Calculated properties

TaSb (space group P-6m2) | DFT-PBEsol | E_form: 0.00 eV/atom
ThAu2Pb (space group Fm-3m) | DFT-r2SCAN | E_form: -0.59 eV/atom
Li2SO4·H2O (space group P21) | r2SCAN+rVV10 | E_form: -1.78 eV/atom; vs lab value: formation enthalpy -414.8 kcal/mol for Li2SO4(H2O) (298 K)
KNa2BP2 (space group C2/m) | r2SCAN+rVV10 | E_form: -0.48 eV/atom
RbTlO2 (space group R-3m) | r2SCAN+rVV10 | E_form: -1.19 eV/atom
Y2CH2 (space group P-3m1) | HSE06+D3 | E_form: -0.70 eV/atom
Na2AgSn (space group F-43m) | DFT-r2SCAN | E_form: -0.16 eV/atom
CsTa(BO3)2 (space group R-3m) | DFT-r2SCAN | E_form: -2.77 eV/atom
2H delafossite CoAgO2 | r2SCAN+U | E_form: -0.94 eV/atom
Ru4Co2Ta3B6 (space group P1) | DFT-r2SCAN | E_form: -0.52 eV/atom
Ta3O7F (space group Pmma) | r2SCAN+rVV10 | E_form: -3.16 eV/atom
RaLiBr3 (space group I4/mcm) | r2SCAN+rVV10 | E_form: -2.18 eV/atom